First-principles data

| compound | symmetry | theory | result | measured |
|---|---|---|---|---|
| monoclinic Sr2Ga2O5 | P21/c | r2SCAN | ρ 4.78 g/cm³; ΔE vs. competing phases 83 meV atom⁻¹; E_coh per atom 5.12 eV atom⁻¹ | - |
| tetragonal Na2ZnSiTe4 | I-42m | r2SCAN+rVV10 | ρ 4.11 g/cm³; ΔE vs. competing phases 120 meV atom⁻¹; E_coh per atom 2.85 eV atom⁻¹ | - |
| orthorhombic Ba26TmO26N | Imm2 | r2SCAN0 | ρ 6.19 g/cm³; ΔE vs. competing phases 32 meV atom⁻¹ | - |
| tetragonal Lu2Mg7Sn | P4/mmm | r2SCAN | ρ 4.48 g/cm³; ΔE vs. competing phases 83 meV atom⁻¹; E_coh per atom 2.51 eV atom⁻¹; N(EF) 0.58 per eV per atom | - |
| trigonal Na2Zn11S12 | P-3m1 | r2SCAN+rVV10 | ρ 3.95 g/cm³; ΔE vs. competing phases 38 meV atom⁻¹; E_coh per atom 3.29 eV atom⁻¹ | - |
| monoclinic Al2Te5 | C2/c | r2SCAN+rVV10 | ρ 4.81 g/cm³; ΔE vs. competing phases 16 meV atom⁻¹; E_coh per atom 3.23 eV atom⁻¹ | - |
| NaAuIn4 | Cmcm | r2SCAN | ρ 7.67 g/cm³; ΔE vs. competing phases 8 meV atom⁻¹; E_coh per atom 2.62 eV atom⁻¹; N(EF) 0.30 per eV per atom | - |
| tetragonal Li2MgC3 | P-4n2 | r2SCAN | ρ 1.89 g/cm³; ΔE vs. competing phases 47 meV atom⁻¹; E_coh per atom 4.63 eV atom⁻¹ | - |
| triclinic InSe3 | P1 | r2SCAN+rVV10 | ρ 5.04 g/cm³; ΔE vs. competing phases 62 meV atom⁻¹; E_coh per atom 3.03 eV atom⁻¹ | - |
| orthorhombic yttrium oxytungstate | P212121 | r2SCAN+rVV10 | ρ 6.56 g/cm³; ΔE vs. competing phases 22 meV atom⁻¹; E_coh per atom 7.15 eV atom⁻¹ | Y2WO6 (P21/m): density 6630 kg/m³ |
| K3La2V3O12 | C2/c | r2SCAN | ρ 3.85 g/cm³; ΔE vs. competing phases 12 meV atom⁻¹; E_coh per atom 5.86 eV atom⁻¹ | - |
| monoclinic LaBiMg17O20 | P21/m | r2SCAN+U | ρ 4.43 g/cm³; ΔE vs. competing phases 39 meV atom⁻¹ | - |